Computed values

Compound & Space group & Method & Result & expt. \\
\hline
CuAlSi2P4 & I-4 & HISS & computed E_g (HISS) 1.95 eV; computed HISS minimum direct gap minus fundamental gap 0.00 eV & - \\
ScIn5Al6O18 & Cm & HISS & computed E_g (HISS) 5.69 eV & - \\
MgB16N16 & P3m1 & HISS & computed E_g (HISS) 2.41 eV; computed HISS minimum direct gap minus fundamental gap 1.78 eV & - \\
MgZn4Al10O20 & R3m & HISS & computed E_g (HISS) 4.58 eV; computed HISS minimum direct gap minus fundamental gap 0.02 eV & - \\
Ga7BN8 & Cm & HISS & computed E_g (HISS) 4.22 eV & - \\
Li2SiSe2S & Cmc21 & HISS & computed E_g (HISS) 3.74 eV; computed HISS minimum direct gap minus fundamental gap 0.22 eV & - \\
CdAs2O6 & P-31m & HISS & computed E_g (HISS) 5.29 eV; computed HISS minimum direct gap minus fundamental gap 0.56 eV & - \\
Be4BPS4 & R3m & HISS & computed E_g (HISS) 3.60 eV; computed HISS minimum direct gap minus fundamental gap 1.32 eV & - \\
Mg2GeSiN4 & Pmn21 & HISS & computed E_g (HISS) 4.91 eV; computed HISS minimum direct gap minus fundamental gap 0.00 eV & - \\
MgIn2SiP4 & I-42m & HISS & computed E_g (HISS) 2.71 eV; computed HISS minimum direct gap minus fundamental gap 0.05 eV & - \\
ZnInGaO4 & R3m & HISS & computed E_g (HISS) 3.98 eV; computed HISS minimum direct gap minus fundamental gap 0.00 eV & ZnInGaO4 (R-3m): band gap = 3.5 eV (single crystal) \\
Li2CdAs4O12 & R-3 & HISS & computed E_g (HISS) 6.15 eV; computed HISS minimum direct gap minus fundamental gap 0.11 eV & - \\
Ba3GaSe5 & C2/m & HISS & computed E_g (HISS) 1.65 eV; computed HISS minimum direct gap minus fundamental gap 0.17 eV & - \\
ZnBe4S5 & Cmc21 & HISS & computed E_g (HISS) 5.30 eV; computed HISS minimum direct gap minus fundamental gap 0.10 eV & - \\